## layered hexagonal (held flat) AlN with In on 12.5% of the cation sites and Gd on 12.5% of the cation sites, stress-free, one quasi-random Al36In6Gd6N48 cell
DFT-LDA results
remark: not checked against measurements
energy relative to the wurtzite-type (B4) structure: 236.1 meV per formula unit

## MgO (Fm-3m), Li on Mg's site next to Sc on Mg's site, charge +1, spin 1/2, about Cs symmetry, nucleus: Li with 6 O at 1.95 to 2.32 Å, part of the defect, 2.32 Å from the atom with the most spin
r²SCAN on HSE06 geometries results
remark: HSE06, which gave the structure, may spread the hole too far
⁷Li Fermi contact coupling A_iso: -3.44 MHz
anisotropic ⁷Li hyperfine constant b (A∥ = a + 2b): 1.03 MHz
⁷Li quadrupolar coupling constant CQ: -0.06 MHz
Voronoi spin population of the atom: -0.001 electrons

## In/Pt(111) (single adatom, B step, triangular microfacet)
r²SCAN+rVV10 results
remark: the slab's magnetism may be an artefact
adatom energy at the step bottom relative to the terrace: -0.624 eV

## β-Si3N4(0001) with 6.0 OH and 6.0 NH per nm², etch step (*N)SiF3 + HF(g) + H2O(g) → *NH + H2O(g) + SiF4(g) (HF breaking the last Si-N back bond, with H2O as the proton's relay; once the site has reacted with 2 HF), 1.50 nm² cell
transition-state theory on rev-vdW-DF2//r²SCAN+rVV10 results
remark: r2SCAN+rVV10 missed its lab check on barriers; the adsorbed state has already changed a bond; the reference surface relaxed to a lower form; the surface is metastable, as it has a lower form
common logarithm of the rate coefficient in s⁻¹ for crossing the barrier from the adsorbed state at 25 °C: -7.3
common logarithm of the rate coefficient in s⁻¹ for crossing the barrier from the adsorbed state at 250 °C: 0.8
common logarithm of the rate coefficient in s⁻¹ for crossing the barrier from the adsorbed state at 600 °C: 5.1